DFT results

| formula | symmetry | system | functional | result |
|---|---|---|---|---|
| V6RhGa | Pm-3, #200 | - | rSCAN | density of states within about 0.2 eV of the Fermi level 0.976 states/eV per atom |
| AuCu3Li4 | P4/mmm, #123 | - | DFT (PBEsol) | density of states within about 0.2 eV of the Fermi level 0.285 states/eV per atom; shear modulus (Hill average) 32.01 GPa; Young's modulus (Hill average) 82.67 GPa; elastic constant C11 100.7 GPa; elastic constant C12 75.50 GPa; elastic constant C13 45.30 GPa |
| WMoN | P4/nmm, #129 | - | optB86b-vdW | density of states within about 0.2 eV of the Fermi level 0.421 states/eV per atom |
| ErAuCu4 | F-43m, #216 | - | LDA+U | density of states within about 0.2 eV of the Fermi level 0.567 states/eV per atom; spin polarisation near the Fermi level -6.18 %; largest spin moment on one atom 2.966 μB |
| TiIrRhAl6 | P4mm, #99 | - | DFT (PBEsol) | density of states within about 0.2 eV of the Fermi level 0.557 states/eV per atom |
| BaNiSn3 | I4mm, #107 | +1% biaxial strain in the (001) plane | HSE06 hybrid DFT | density of states within about 0.2 eV of the Fermi level 0.328 states/eV per atom; energy relative to the unstrained cell 2.031 meV/atom; mean in-plane stress, positive in tension 1.166 GPa |
| PtNi5 | P4/mmm, #123 | - | DFT-LDA | density of states within about 0.2 eV of the Fermi level 1.765 states/eV per atom; spin polarisation near the Fermi level -73.55 %; largest spin moment on one atom 0.650 μB |
| Ta2V2C3 | R3m, #160 | - | DFT-LDA | density of states within about 0.2 eV of the Fermi level 0.550 states/eV per atom |
| YScC | P2/m | +0.8% uniaxial strain along [010] | MVS | density of states within about 0.2 eV of the Fermi level 0.598 states/eV per atom |
| HfAuAl | P-6m2, #187 | - | GAM | density of states within about 0.2 eV of the Fermi level 0.500 states/eV per atom; mean Fermi velocity 4.978 10⁵ m/s; Drude plasma energy (mean over directions) 4.491 eV; Drude plasma energy (in the basal plane) 3.803 eV; Drude plasma energy (along c) 5.620 eV; resistivity times mean free path, ρλ (mean over directions) 13.77 10⁻¹⁶ Ω m² |
| MoSi2-type Ti2Pd | I4/mmm | +1.5% biaxial strain in the (110) plane | HSE06 hybrid DFT | density of states within about 0.2 eV of the Fermi level 0.492 states/eV per atom; mean Fermi velocity 5.397 10⁵ m/s; energy relative to the unstrained cell 5.709 meV/atom; mean in-plane stress, positive in tension 3.442 GPa |
| ZrMo | P4/nmm, #129 | - | SOGGA | density of states within about 0.2 eV of the Fermi level 0.989 states/eV per atom |